Computed values

r2SCAN+U+rVV10 gives monoclinic CrN6H18I7 in C2/m an electron density of states mass of 5.7 m_e, an effective density of conduction states at 300 K of 3.4e+20 per cm³, a distance to the next conduction band of its spin of 0.22 eV, a distance to the conduction bottom of the other spin of 0.01 eV, a hole mass of 2.0 m_e and a hole density of states mass of 3.2 m_e. r2SCAN+rVV10 gives monoclinic C4H2CoN2O5S in P21 a net moment of 0.00 μB/atom.